DFT results

α-cristobalite SiO2(101) with 4.9 single silanols per nm², etch step (*O)3SiCl + HCl(g) + H2O(g) → (*O)2SiCl2 + *OH + H2O(g) (HCl breaking the Si-O back bond, with H2O as the proton's relay), 1.63 nm² cell | HSE06-D3(BJ)//r2SCAN+rVV10 | vacuum-aligned lowest unoccupied level of the product slab, free of gaseous products: -1.52 eV
(0001) face of β-Si3N4 bearing 6.0 NH2 and 6.0 NH per 100 Å², reaction N-AlEt2* + N2H4 → N-AlEt(NHNH2)* + C2H6 (co-reactant's ligand exchange; following N-H* + AlEt3 → N-AlEt2* + C2H6; the grafted Al is bonded to one N and two NH2 of the surface), 1.50 nm² supercell | HSE06-D3(BJ)//r2SCAN+rVV10 | vacuum-aligned lowest empty level of the slab after reaction and purge of any gaseous product: -1.01 eV
Cl-terminated Si(111), reaction SiH4(g) + Cl* → SiH3* + HCl(g) (exchange with a surface group; the two bonds swap partners) at a surface Si atom, 1.15 nm² supercell | r2SCAN+rVV10 (remark: its k-points omit Γ, so the gap may be too wide) | vacuum-aligned lowest empty level of the slab after reaction and purge of any gaseous product: -4.64 eV